First-principles data

hydrogenated a-SiCN containing 21 atom % H (Si$_{46}$N$_{32}$C$_{26}$H$_{28}$ supercell), one triplet O2 molecule, at rest in the lowest-energy site of one cell, centered 2.54 Å from the nearest atom of the pristine glass, shortest contact O–H 2.47 Å by r2SCAN+rVV10 (remark: the glass is a bond-switching model; the search can miss sites where the gas takes an electron or reacts; for the intact gas, which may also react with the glass) -> overall charge on the molecule by Bader partitioning -0.03 e, molecular spin population as a fraction of that of the isolated molecule 0.99, length of the intramolecular bond (r$_{intra}$) 1.228 Å, largest atomic displacement u$_{max}$ (glass atoms only) 0.03 Å, ΔE$_{strain}$ of the amorphous host 0.00 eV